First-principles data

rev-vdW-DF2//r2SCAN+rVV10 gives the removal of one surface atom as ZrO2(g) on initially bare ZrN(100), after adsorbing 19.1 O per nm² (0.84 nm² cell) (remark: not checked against measurements; a rebuilt layer, which a real surface needn't reach; an upper bound; the slab may be too thin) an energy required for removal at the least strongly held site found, any ligands being taken from the surface of 8.62 eV.